First-principles data

Compound; System; Functional; Remark; Spacing between the facing atomic planes of layers 1 and 2 (from the bottom) [Å]; Spacing between the facing atomic planes of layers 2 and 3 (from the bottom) [Å]; Spacing between the facing atomic planes of layers 3 and 4 (from the bottom) [Å]
4-layer stack of BN in Ab Bc Ca Ac stacking; site order: bottom to top, uppercase = anion; rev-vdW-DF2; not checked against measurements; 3.272; 3.264; 3.289